DFT results

Cu diffusion along the Σ11 (113)[1-10] symmetric tilt grain boundary in fcc Al; r2SCAN (remark: this method missed its lab check); E_seg relative to the most stable bulk Al site (negative = bound): -0.05 eV